| formula | symmetry | case | theory | remark | result |
|---|---|---|---|---|---|
| Ru$_{5}$Al$_{3}$ | P$\bar{6}$m2, hexagonal | - | PBEsol+DMFT | - | calculated energy gap 0.00 eV |
| Na3LiTe2 | P-4m2 | - | SevenNet-l3i5+D3(BJ) (machine-learned potential) | - | heat of formation -0.94 eV per atom |
| Hg$_{8}$S$_{6}$SeTe | R3m, rhombohedral | - | DFT (LDA) | - | calculated energy gap 0.00 eV |
| ScZrRhCu | F$\bar{4}$3m, cubic | under biaxial strain of +2.25% in the (001) plane | DFT-PBEsol | - | frequency of the lowest Γ-point optical mode (negative values denote imaginary frequencies) 78.43 cm-1 |
| Cu2SnO2 | C2/c | on the lattice of Cu2PbO2 | PET-MAD-S 1.6 (machine-learned potential) | without LO-TO splitting | maximum zone-center phonon frequency (no LO-TO splitting) 543 cm-1 |
| Hf$_{2}$Zr$_{2}$CN$_{3}$ | P4mm, tetragonal | - | DFT-PBEsol | - | intrinsic resistivity at 300 K 15.8 uOhm cm |
| RbLi2F3 | I4/mmm, no. 139 | - | PET-MAD-S 1.6 (machine-learned potential) | - | incompressibility 51 GPa |
| Ag4Br3I | Pm-3m | - | DFT (LDA) | - | volume 22.9 Å3/atom |